DFT results

r2SCAN gives orthorhombic Sr5Bi2Sb2 (space group Cmce, #64) an incompressibility of 33 GPa.